First-principles data

| Crystal | Symmetry | Case | Method | Result |
|---|---|---|---|---|
| Eu3FeO | Pm-3m, cubic | -3% (110) biaxial strain | DFT-PBEsol | net spin moment 4.71 μB/atom |
| YV2CoH6 | Amm2, orthorhombic | in the ScV2CoH6 lattice | DFT (LDA) | N(E) within ~0.2 eV of E_F 0.495 states/eV per atom |
| LiCuFeF4 | P4122 | - | DFT-r2SCAN | net spin moment 0.57 μB/atom |
| HfTiGe2 | Amm2, orthorhombic | +3% (001) biaxial strain | DFT-PBEsol | longest center-to-vertex distance in the Ti coordination polyhedron 3.012 Å; ε_zz (z normal to the (001) plane) -4.076 % |